First-principles data

PBEsol on HSE06 geometries gives antisite Si on the N sublattice next to substitutional Ti on the Si site in beta-Si3N4 in P63/m (charge 0, spin 1/2, on the N site with 3 Si at a mean 1.73 Å, about Cs symmetry, nucleus: Si with 4 N at 1.71 to 1.75 Å, 3.48 Å from the atom with the most spin, mean of 2 alike) (remark: the isotropic part lacks core polarization) an isotropic HFCC of ²⁹Si of -16.6 MHz and a ²⁹Si dipolar hyperfine coupling T (A∥ = a_iso + 2T) of -0.88 MHz. PBEsol on r2SCAN geometries gives vacancy-assisted Sb migration in trigonal Nb2N in P-31m (occupying the Nb lattice site, associated with a missing Nb atom) (remark: not checked against measurements; the host rearranges differently round the pair and the lone vacancy) an impurity–vacancy binding energy (positive if attractive) of 1.37 eV. r2SCAN predicts that a Zn atom (bonded to 4 O; 2.89 Å from the defect) at an O vacancy (charge 0; the missing O was bonded to 1 In and 2 Ga; nearest metals Ga at 1.5 Å, Ga at 1.6 Å, In at 2.3 Å, Zn at 2.9 Å and Zn at 2.9 Å) in non-crystalline In–Ga–Zn oxide with [In]:[Ga]:[Zn] = 1:2:1 (remark: not checked against measurements; a learned potential made the glass; with the core hole its sign may differ) has an initial-state Zn 1s binding energy relative to the average for zinc in the defect-free film of -0.44 eV and an initial-state Zn 1s core-level shift (CLS) from the same atom's binding energy in the pristine structure of 0.02 eV. r2SCAN predicts that an O vacancy decorated with NH near the interface of amorphous SiO2 on amorphous InGaZnO4 (2.2 Å into the a-InGaZnO4 from interface 1) (remark: one site in one model; a metastable level in HSE06; the glass itself may hold the carrier; includes a wider rearrangement of the stack; the same calculation in HSE06 missed its lab check) has a +2/+1 trap level above the valence band edge of amorphous InGaZnO4 of 0.79 eV.